At the PBE+U level, SrPrMn2O6 (Pmn21) shows a unit-cell edge length a of 7.768 Å, a b of 5.538 Å and a c-axis length of 5.545 Å.

According to GGA-PBE, YGe2TaO6 (P4/mmm, No. 123) (12 GPa) has a unit-cell edge length a of 4.056 Å, a c-axis length of 8.125 Å, a ρ_calc of 6.350 g cm⁻³, an average nearest-neighbor distance of 2.121 Å and an average of the 12 shortest interatomic distances from the Ge site of 2.887 Å.

At the GGA-PBE level, Zr2Fe2AsI (R3m, No. 160) (2.5 GPa) shows a unit-cell edge length a of 4.197 Å, a c-axis length of 20.72 Å, a ρ_calc of 7.818 g cm⁻³, an average nearest-neighbor distance of 2.517 Å, a minimum distance from I to its nearest neighbors of 2.583 Å and a maximum distance from I to its first-shell neighbors of 2.605 Å.

According to GGA-PBE, SnSi5C4Ge2 (Pmm2) has a unit-cell edge length a of 3.404 Å, a b of 3.410 Å, a c-axis length of 15.09 Å, a ρ_calc of 4.289 g cm⁻³ and an average nearest-neighbor distance of 2.071 Å.